Simulation summary

At the SCAN level, ZrAlSe (P4/nmm, No. 129) shows a density of states within about 0.2 eV of the Fermi level of 0.466 states/eV per atom.
According to HSE06 hybrid DFT, Bi2ScInO (P4/mmm, No. 123) has a density of states within about 0.2 eV of the Fermi level of 0.378 states/eV per atom.
According to r2SCAN meta-GGA, Cu2PSe4 (I-42m, No. 121) has a density of states within about 0.2 eV of the Fermi level of 0.842 states/eV per atom.
At the r2SCAN meta-GGA level, W3Ru (Immm, No. 71) shows a density of states within about 0.2 eV of the Fermi level of 0.758 states/eV per atom and a mean Fermi velocity of 4.574 10⁵ m/s.
According to SCAN+rVV10, Mg2GaSn (I4/mmm, No. 139) has a density of states within about 0.2 eV of the Fermi level of 0.391 states/eV per atom and a mean Fermi velocity of 11.49 10⁵ m/s.
At the HISS level, TiNb5 (Cmmm) (at 7.5 GPa) shows a density of states within about 0.2 eV of the Fermi level of 1.002 states/eV per atom.
At the DFT (PBEsol) level, Nb3AlC2N2 (P3m1, No. 156) shows a density of states within about 0.2 eV of the Fermi level of 0.519 states/eV per atom.
At the rMS-RPBEl level, ZrAl2Mn3 (P4/mmm, No. 123) shows a density of states within about 0.2 eV of the Fermi level of 0.670 states/eV per atom, a spin polarisation near the Fermi level of -33.71 % and a largest spin moment on one atom of 3.374 μB.
According to rev-vdW-DF2, Ti3Ni (P4/mmm, No. 123) (with the lattice vectors of Zr3Ni) has a density of states within about 0.2 eV of the Fermi level of 1.717 states/eV per atom and a mean Fermi velocity of 1.661 10⁵ m/s.
At the DFT (PBEsol) level, Sc3Cu2Zn (P4/mmm) (+1% uniaxial strain along [110]) shows a density of states within about 0.2 eV of the Fermi level of 0.748 states/eV per atom, an energy relative to the unstrained cell of 0.800 meV/atom and a uniaxial stress, positive in tension of 1.168 GPa.
At the MS0 level, BaAgIn2 (R3m) shows a density of states within about 0.2 eV of the Fermi level of 0.476 states/eV per atom and a mean Fermi velocity of 5.922 10⁵ m/s.
According to r2SCAN meta-GGA, HfZrSn (P4/nmm, No. 129) has a density of states within about 0.2 eV of the Fermi level of 0.696 states/eV per atom.